Calculated properties

With harmonic transition-state theory on optB88-vdW//rev-vdW-DF2, we obtain for the reaction MoOI4* → MoI4* + O* on Si-terminated hexagonal MoSi2(10-11) (remark: the same calculation in rev-vdW-DF2 missed its lab check on barriers; the surface itself rearranges; the saddle has no imaginary mode on a rigid slab; further bonds break past the saddle) a common logarithm of the rate constant of the back reaction in s⁻¹ per site, at 300 °C and unit coverages of 4.8. With harmonic transition-state theory on optB88-vdW//rev-vdW-DF2, we obtain for the reaction AlH(CH$_{3}$)$_{2}$Cl* + Cu* → AlH(CH$_{3}$)Cl* + Cu(CH$_{3}$)* on Al-terminated θ-CuAl$_{2}$(001) (remark: the same calculation in rev-vdW-DF2 missed its lab check on barriers; further bonds break past the saddle) a common logarithm of the rate constant of the back reaction in s⁻¹ per site, at 300 °C and unit coverages of 3.9. With harmonic transition-state theory on optB88-vdW//rev-vdW-DF2, we obtain for the reaction MoCp2Cl* + Al(CH3)3Cl* → Mo(CH3)Cp2Cl* + Al(CH3)2Cl* on Mo(110) (remark: the same calculation in rev-vdW-DF2 missed its lab check on barriers; close to its periodic image, so may depend on the cell's size; the barrier may be far too high, as the path may not begin at the reactant's lowest pose; only an estimate, as no saddle converged) a common logarithm of the rate constant of the back reaction in s⁻¹ per site, at 300 °C and unit coverages of -12.9. With harmonic transition-state theory on RPBE//rev-vdW-DF2, we obtain for the dissociation of adsorbed N$_{2}$H$_{4}$ into 2 adsorbed NH$_{2}$ on Rh(111) with 7.9 preadsorbed NH per nm² (1.01 nm² cell) (remark: the layer rearranges into a higher form than its reference, and a lower one may exist; the barrier may be too high, as the path starts above the reactants' lowest state) a common logarithm of the rate constant of the back reaction in s⁻¹ per site, at 300 °C and unit coverages of 4.8. With harmonic transition-state theory on RPBE//rev-vdW-DF2, we obtain for the reaction Ta((CH3)3CN)(N(CH3)2)3* → Ta((CH3)3CN)(N(CH3)2)2* + N(CH3)2* on Si-terminated TaSi2(10-12) a common logarithm of the rate constant of the back reaction in s⁻¹ per site, at 300 °C and unit coverages of -2.3 and a log₁₀ of the surface reaction probability per collision from the gas phase at 300 °C of -18.5. With harmonic transition-state theory on r2SCAN+rVV10//rev-vdW-DF2, we obtain for the conversion of TiBr$_{4}$* + H* to TiBr$_{3}$* + HBr* on the Si termination of C49-TiSi$_{2}$(021) (cell axes a < c < b) (remark: the same calculation in rev-vdW-DF2 missed its lab check on barriers; the surface itself rearranges; probably too high; only an estimate, as no saddle converged) a common logarithm of the rate constant of the back reaction in s⁻¹ per site, at 300 °C and unit coverages of 9.9. Calculations on the reaction Co(cyclo[C(CHCH3)CHCHCHCH])* → Co* + cyclo[C(CHCH3)CHCHCHCH]* on Al/Co-terminated CoAl(110) with harmonic transition-state theory on RPBE//rev-vdW-DF2 (remark: may include the slab's own magnetism; the program warned about an electronic state; the barrier may be far too high, as the path may not begin at the reactant's lowest pose) yield a common logarithm of the rate constant of the back reaction in s⁻¹ per site, at 300 °C and unit coverages of 7.6. With harmonic transition-state theory on rev-vdW-DF2, we obtain for the reaction SiI2N(C(CH3)(NCH3))(CH3)* → SiIN(C(CH3)(NCH3))(CH3)* + I* on Co/Si-terminated CoSi(100) (remark: this method missed its lab check on barriers; an adsorbate has partly split; close to its periodic image, so may depend on the cell's size; the saddle has no imaginary mode on a rigid slab) a common logarithm of the rate constant of the back reaction in s⁻¹ per site, at 300 °C and unit coverages of 9.3. With harmonic transition-state theory on rev-vdW-DF2, we obtain for the reaction CH3CNCH3* → CH3NCCH2* + H* on Sc/Si-terminated ScSi(010) (axes c < a < b) (remark: this method missed its lab check on barriers) a common logarithm of the rate constant of the back reaction in s⁻¹ per site, at 300 °C and unit coverages of 3.8. With harmonic transition-state theory on optB88-vdW//rev-vdW-DF2, we obtain for the reaction Ti(C2H5)CpCl2* + H* → TiCpCl2* + C2H6* on Al-terminated Al3Ti(110) (remark: the same calculation in rev-vdW-DF2 missed its lab check on barriers; the barrier may be far too high, as the path may not begin at the reactant's lowest pose; the path may not begin at the reactant's pose) a common logarithm of the rate constant of the back reaction in s⁻¹ per site, at 300 °C and unit coverages of -6.7. With harmonic transition-state theory on optB88-vdW//rev-vdW-DF2, we obtain for the dissociation step Al(N(CH$_{3}$)$_{2}$)2I(ad) → Al(N(CH$_{3}$)$_{2}$)2(ad) + I(ad) on the Al/Sc-terminated Al$_{3}$Sc(111) slab (remark: the same calculation in rev-vdW-DF2 missed its lab check on barriers; no saddle, as the path falls straight to the products) a common logarithm of the rate constant of the back reaction in s⁻¹ per site, at 300 °C and unit coverages of 9.9 and a log₁₀ of the surface reaction probability per collision from the gas phase at 300 °C of 0.0. With harmonic transition-state theory on RPBE//rev-vdW-DF2, we obtain for the bond scission of adsorbed HCOOH that gives COOH* and H* on copper (111) a common logarithm of the rate constant of the back reaction in s⁻¹ per site, at 300 °C and unit coverages of 6.5 and a log₁₀ of the surface reaction probability per collision from the gas phase at 300 °C of -15.5. With harmonic transition-state theory on RPBE//rev-vdW-DF2, we obtain for the reaction Ir(MeCp)(chd)* + O* → Ir(cyclo[CH2CHCHCHCHCH])(MeCp)* + OH* on Ir(211) (chd: 1,3-cyclohexadiene) (remark: a pose with a barely broken bond is lower; a much lower path may exist) a common logarithm of the rate constant of the back reaction in s⁻¹ per site, at 300 °C and unit coverages of -14.0. With harmonic transition-state theory on RPBE//rev-vdW-DF2, we obtain for the formation of Mo(NH)I$_{4}$* and H* from Mo(NH$_{2}$)I$_{4}$* on the Mo/N-terminated β-Mo$_{2}$N(001) slab (remark: a pose with a barely broken bond is lower; close to its periodic image, so may depend on the cell's size) a common logarithm of the rate constant of the back reaction in s⁻¹ per site, at 300 °C and unit coverages of 3.8. Calculations on the reaction Co(CH3CH(CH3)NCHCNCH(CH3)CH3)(iPr-dad)* → Co(iPr-dad)* + CH3CH(CH3)NCHCNCH(CH3)CH3* on Si-terminated CoSi2(111) (iPr-dad: 1,4-diisopropyl-1,4-diazabutadiene) with harmonic transition-state theory on rev-vdW-DF2 (remark: this method missed its lab check on barriers; the barrier may be too low, as DFT didn't follow the whole path; the barrier may be far too high, as the path may not begin at the reactant's lowest pose; DFT didn't follow the whole path) yield a common logarithm of the rate constant of the back reaction in s⁻¹ per site, at 300 °C and unit coverages of -2.0. Calculations on the reaction Ru(EtCp)2* → Ru(cyclo[C(CHCH3)CHCHCHCH])(EtCp)* + H* on Al-terminated RuAl(100) with harmonic transition-state theory on rev-vdW-DF2 (remark: this method missed its lab check on barriers; a bond is so stretched that an adsorbate may be little more than its pieces) yield a common logarithm of the rate constant of the back reaction in s⁻¹ per site, at 300 °C and unit coverages of -6.4.